r²SCAN gives the Zn-vacancy pair (Zn_Ga–V_As) in zinc-blende gallium arsenide in F-43m (net charge +2 e) (remark: such values missed their lab check; one k-point can split like atoms by about 0.3 eV) an initial-state As 3d binding-energy shift from the perfect crystal (mean over 3 atoms 3.0 Å from the defect's centre) of 0.17 eV, an initial-state As 3d binding-energy shift from the perfect crystal (mean over 2 atoms 4.3 Å from the defect's centre) of 0.58 eV and an initial-state As 3d binding-energy shift from the perfect crystal (mean over 3 atoms 5.3 Å from the defect's centre) of 0.63 eV.